CsBi11Fe12MoO38 (space group Imm2) by r²SCAN+rVV10 => density ρ 6.56 g/cm^3, formation energy ΔEcp relative to the most competing phases 136 meV atom⁻¹, energy of cohesion 4.69 eV per atom
Ru2CuSn (space group Fm-3m) by DFT (r2SCAN) => magnetization M 0.4 μ_B/atom
Sc3Ge2 (space group P21/c) by DFT (r2SCAN) => computed E_gap 0.0 eV
Sr3LaWN5 (space group P21/c) by DFT (r2SCAN) => density ρ 5.97 g/cm^3, formation energy ΔEcp relative to the most competing phases 45 meV atom⁻¹
SrSc2O2 (space group I4/mmm) by DFT (r2SCAN) => cell volume per atom 20 Å³ per atom
GaHfN (space group No. 156) by DFT (r2SCAN) => ΔEf -1.1 eV per atom
Ba₃LaRu₂O₉ (space group No. 194) by DFT (r2SCAN) (remark: the magnetic order is undecided) => magnetization M 0.0 μ_B/atom
RaTe3 (space group P4bm) by hybrid DFT (HSE06) => computed lowest direct bandgap 1.35 eV, computed energy gap including spin-orbit interaction 1.27 eV